Computed values

Hg8Cd3PtTe8S4 (space group Cm), without spin polarization
functional: r2SCAN+rVV10
ρ: 7.55 g/cc
cohesive energy: 2.24 eV atom⁻¹
DOS at EF: 0.083 per eV per atom

Sr3CaHf4O12 (space group P4/mmm)
functional: hybrid DFT (HSE06)
ρ: 7.22 g/cc
formation energy ΔEcp relative to the most competing phases: 73 meV atom⁻¹

chalcopyrite ZnGeSb2 (space group I-42d)
functional: DFT (r2SCAN)
ρ: 5.57 g/cc
formation energy ΔEcp relative to the most competing phases: 17 meV atom⁻¹
cohesive energy: 2.67 eV atom⁻¹

InVO4-V
functional: DFT (r2SCAN)
ρ: 5.79 g/cc
formation energy ΔEcp relative to the most competing phases: 57 meV atom⁻¹
cohesive energy: 5.30 eV atom⁻¹
experiment: InVO4 (phase not stated): density 4.61 g/cm³ (crystalline phase)

BaPm2F8 (space group C2/m)
functional: r2SCAN+rVV10
ρ: 5.93 g/cc

MAX-phase Ti2AlN
functional: OFR2
ρ: 4.39 g/cc
DOS at EF: 0.47 per eV per atom
experiment: density 4.3 g/cm³ (hexagonal H phase, calculated from lattice parameters)

La12Ni23Rh36Ga (space group P-6m2)
functional: DFT (r2SCAN)
ρ: 9.76 g/cc
formation energy ΔEcp relative to the most competing phases: 10 meV atom⁻¹
cohesive energy: 5.28 eV atom⁻¹
DOS at EF: 0.91 per eV per atom

CuAl2S4 (space group Fd-3m)
functional: DFT (r2SCAN)
ρ: 3.36 g/cc
formation energy ΔEcp relative to the most competing phases: 47 meV atom⁻¹
cohesive energy: 4.23 eV atom⁻¹
DOS at EF: 0.53 per eV per atom

Ca6BiO8 (space group Fm-3m)
functional: DFT (r2SCAN)
ρ: 4.29 g/cc
formation energy ΔEcp relative to the most competing phases: 51 meV atom⁻¹
cohesive energy: 5.27 eV atom⁻¹
DOS at EF: 0.21 per eV per atom

IrOsSb4C6O6F26 (space group P1)
functional: r2SCAN+rVV10
ρ: 3.85 g/cc
formation energy ΔEcp relative to the most competing phases: 112 meV atom⁻¹
cohesive energy: 4.48 eV atom⁻¹

UAl3 (space group Pm-3m)
functional: DFT (r2SCAN)
ρ: 6.72 g/cc
formation energy ΔEcp relative to the most competing phases: -36 meV atom⁻¹
cohesive energy: 4.34 eV atom⁻¹
DOS at EF: 0.50 per eV per atom
experiment: density 6.7 g/cm³ (293 K)

MgGeO3 (space group R3c)
functional: DFT (r2SCAN)
ρ: 5.09 g/cc
formation energy ΔEcp relative to the most competing phases: 79 meV atom⁻¹
cohesive energy: 5.09 eV atom⁻¹
experiment: MgGeO3 (ilmenite, R-3): density 4.97 g/cm³

Sr15MgGe16O48 (space group Cm)
functional: r2SCANh
ρ: 6.25 g/cc
formation energy ΔEcp relative to the most competing phases: 106 meV atom⁻¹

Ag2ZnSiSe4 (space group I-4)
functional: r2SCAN+rVV10
ρ: 5.47 g/cc
formation energy ΔEcp relative to the most competing phases: 11 meV atom⁻¹
cohesive energy: 3.40 eV atom⁻¹

SrGe7P10 (space group P1)
functional: DFT (r2SCAN)
ρ: 3.82 g/cc
formation energy ΔEcp relative to the most competing phases: 43 meV atom⁻¹
cohesive energy: 3.65 eV atom⁻¹

LaMg4Rh2 (space group P4_2/mnm)
functional: DFT (r2SCAN)
ρ: 5.11 g/cc
formation energy ΔEcp relative to the most competing phases: 16 meV atom⁻¹
cohesive energy: 3.54 eV atom⁻¹
DOS at EF: 0.36 per eV per atom

hexagonal K3Bi (space group P6_3/mmc)
functional: optB86b-vdW
ρ: 3.08 g/cc
formation energy ΔEcp relative to the most competing phases: -97 meV atom⁻¹
experiment: density 2.98 g/cm³ (hexagonal, calculated density)

K2Pb2Te3 (space group C2/c)
functional: r2SCAN+rVV10
ρ: 5.36 g/cc
formation energy ΔEcp relative to the most competing phases: 19 meV atom⁻¹
cohesive energy: 3.01 eV atom⁻¹

Mg15Si (space group P-6m2)
functional: DFT (r2SCAN)
ρ: 1.87 g/cc
formation energy ΔEcp relative to the most competing phases: 68 meV atom⁻¹
cohesive energy: 1.87 eV atom⁻¹
DOS at EF: 0.42 per eV per atom

La16ZnSi11 (space group P-4), without spin polarization
functional: DFT (r2SCAN)
ρ: 5.30 g/cc
cohesive energy: 4.84 eV atom⁻¹
DOS at EF: 0.619 per eV per atom

LaPr17Dy6O36 (space group P1)
functional: DFT (r2SCAN)
ρ: 6.63 g/cc
formation energy ΔEcp relative to the most competing phases: 0 meV atom⁻¹

ScSbO4 (space group Cmmm)
functional: DFT (r2SCAN)
ρ: 5.38 g/cc
formation energy ΔEcp relative to the most competing phases: -83 meV atom⁻¹
cohesive energy: 5.54 eV atom⁻¹

Mn2NiPtSb2 (space group I-42d)
functional: DFT (r2SCAN)
ρ: 9.06 g/cc
formation energy ΔEcp relative to the most competing phases: 8 meV atom⁻¹
cohesive energy: 4.12 eV atom⁻¹
DOS at EF: 0.31 per eV per atom

Y4Al2O9 (space group P2_1/c)
functional: DFT (r2SCAN)
ρ: 4.51 g/cc
formation energy ΔEcp relative to the most competing phases: 20 meV atom⁻¹
cohesive energy: 6.98 eV atom⁻¹
experiment: density 4.497 g/cm³ (ceramic, 99.5% dense, spark plasma sintered at 1800 C, Archimedes)

Tl2Sn2S5 (space group C2/c)
functional: r2SCAN+rVV10
ρ: 5.73 g/cc
formation energy ΔEcp relative to the most competing phases: 10 meV atom⁻¹
cohesive energy: 3.51 eV atom⁻¹
experiment: density 5.73 g/cm³ (monoclinic, calculated from X-ray cell)

UFeSi (space group Pnma)
functional: DFT (r2SCAN)
ρ: 10.77 g/cc
formation energy ΔEcp relative to the most competing phases: -2 meV atom⁻¹
cohesive energy: 5.29 eV atom⁻¹
DOS at EF: 0.74 per eV per atom

perovskite PrGaO3
functional: r2SCAN+rVV10
ρ: 7.42 g/cc
formation energy ΔEcp relative to the most competing phases: -33 meV atom⁻¹
experiment: density 7.399 g/cm³ (perovskite, from unit-cell volume)

MnFe14Si (space group Pm-3m)
functional: DFT (r2SCAN)
ρ: 7.57 g/cc
formation energy ΔEcp relative to the most competing phases: 29 meV atom⁻¹
cohesive energy: 4.62 eV atom⁻¹
DOS at EF: 0.47 per eV per atom

Cu7Au (space group Fm-3m)
functional: DFT (r2SCAN)
ρ: 10.81 g/cc
formation energy ΔEcp relative to the most competing phases: 25 meV atom⁻¹
cohesive energy: 3.83 eV atom⁻¹
DOS at EF: 0.28 per eV per atom

BiRhTe (space group P2_13)
functional: r2SCAN+rVV10
ρ: 10.42 g/cc
formation energy ΔEcp relative to the most competing phases: -79 meV atom⁻¹
cohesive energy: 4.03 eV atom⁻¹
experiment: BiRhTe (pyrite type): density 10.61 g/cm³ (298 K, X-ray density)

ZrTi2 (space group P6/mmm)
functional: DFT (r2SCAN)
ρ: 5.27 g/cc
formation energy ΔEcp relative to the most competing phases: 33 meV atom⁻¹
cohesive energy: 4.99 eV atom⁻¹
DOS at EF: 0.80 per eV per atom

BaAgIn4 (space group Cmcm)
functional: DFT (r2SCAN)
ρ: 7.16 g/cc
formation energy ΔEcp relative to the most competing phases: 56 meV atom⁻¹
cohesive energy: 2.79 eV atom⁻¹
DOS at EF: 0.32 per eV per atom